Relaxed structures from a DFT study of the gas-phase protolysis RuF5 + HCOOH → Ru(HCOO)F4 + HF

They can include metastable forms and fragments. Learned potentials proposed many of the starting structures.

A free molecule (1 C, 4 F, 1 H, 2 O and 1 Ru atoms, quartet), relaxed in ωB97X-D3(BJ):
9
pbc="F F F"
Ru -0.136 0.477 0.63
F 1.413 -0.189 1.345
F -1.652 1.026 -0.237
F 0.365 2.183 0.971
F -1.044 0.192 2.17
O 0.719 0.231 -1.217
C 0.274 -0.957 -1.266
H 0.46 -1.611 -2.132
O -0.399 -1.35 -0.263

The reactants' complex (1 C, 5 F, 2 H, 2 O and 1 Ru atoms, quartet), relaxed in ωB97X-D3(BJ):
11
pbc="F F F"
Ru -0.257 0.58 1.02
F 1.229 -0.151 1.804
F -0.19 2.065 2.036
F -1.693 1.179 0.045
F -1.35 -0.297 2.172
F 0.88 1.363 -0.295
O -0.329 -1.11 -0.16
C 0.106 -1.296 -1.308
H -0.079 -2.269 -1.789
O 0.769 -0.459 -2.023
H 0.915 0.393 -1.503
